First-principles data

Task: estimate the PBEsol on HSE06 geometries result for the (C_N–V_N) defect complex in aluminium nitride (AlN) (charge +3, spin 1/2, about Cs symmetry, nucleus: Al with 2 N at 1.80 Å and 1 C at 1.89 Å, 1.89 Å from the atom with the most spin) (remark: the isotropic part lacks core polarization).
Answer: a_iso(²⁷Al) -33.4 MHz and ²⁷Al dipolar hyperfine coupling b (A∥ = a_iso + 2b) -1.41 MHz

Q: What does r2SCAN+rVV10 on rev-vdW-DF2 geometries give for an ordered monolayer of the phosphonic acid C12H27O3P (R-PO(OH)2 → RPO3* + H2, R = dodecyl) on bare Co(0001) substrate (coverage 3.17 molecules nm⁻², 1 per surface cell) (remark: not checked against measurements; uncertain by about 0.2 μB)?
A: The adsorption-induced change in the spin magnetic moment of the ferromagnetic slab is 0.8 μB per molecule.

Task: estimate the PBE0-D3(BJ)//ωB97X-D3(BJ) result for the gas-phase dissociation PH(iPr) → P(iPr) + H (remark: not checked against measurements).
Answer: BDE at 0 K 3.14 eV

Q: What does PBEsol on rescaled r2SCAN geometries give for Cl trapped at a vacancy of Ta in Ta2N [P-31m] (Cl next to 5 Ta and 4 N) (remark: not checked against measurements; the lowest interstitial has a host atom off its site, which may take a high barrier to reach)?
A: The Eb of interstitial Cl to the vacancy (no ZPE, Eb > 0 for attraction) is 4.53 eV and the trapping energy of interstitial chlorine at the vacancy (positive if trapping is favourable, including r2SCAN zero-point energy) is 4.55 eV.

Task: estimate the detailed balance with unit sticking on r2SCAN+rVV10//rev-vdW-DF2 result for CH3CCH on Ru/Si-terminated RuSi(110) (CsCl prototype) (remark: the same calculation in rev-vdW-DF2 missed its lab check on binding energies).
Answer: log10(k_des/s⁻¹) at 200 °C -1.9, log10(k_des/s⁻¹) at 300 °C 1.5 and log10(k_des/s⁻¹) at 400 °C 3.8

Task: estimate the CCSD(T)//PBE0-D3(BJ) result for the gas-phase reaction SiH2I2 + H2O → SiH2I(OH) + HI (remark: not checked against measurements; the barrier from the reactants' complex may be much higher).
Answer: one-step activation enthalpy at 298 K relative to the separated reactants 49.9 kJ mol⁻¹

Q: What does DFT-r2SCAN give for MgO [Fm-3m] (in tension along [100], other stresses relaxed)?
A: The transverse strain along [010] at 1% tensile strain is -0.2 %, the transverse strain along [010] at 2.5% tensile strain is -0.5 %, the transverse strain along [010] at 5% tensile strain is -1.0 %, the transverse strain along [010] at 7.5% tensile strain is -1.5 % and the transverse strain along [010] at 10% tensile strain is -1.9 %.

Q: What does r2SCAN with HSE06 band edges give for Bi_Ga in gallium monoarsenide (GaAs) (remark: unreliable, as a larger cell changes the relaxation energy greatly)?
A: The mean phonon energy ħω for hole capture at q = 0 is 18 meV.